Computed values

Task: estimate the PET-OMat-S (machine-learned potential) result for CsSnClI₂ (Pmmm, #47).
Answer: lowest zone-center optical phonon frequency (negative if imaginary) -89.59 cm^-1

Task: estimate the r²SCAN result for Nb2CGa MAX phase (P63/mmc).
Answer: lowest zone-center optical phonon frequency (negative if imaginary) 82.70 cm^-1